Calculated properties

Formula  Space group  Functional  Result
CuIr3La2As4  P-4m2  r2SCAN  density of states at the Fermi energy 0.45 per eV per atom
FeMnTi  Imma  r2SCAN  site-projected magnetic moment of Ti -1.11 μB; site-projected magnetic moment of Mn 2.60 μB; site-projected magnetic moment of Fe 2.15 μB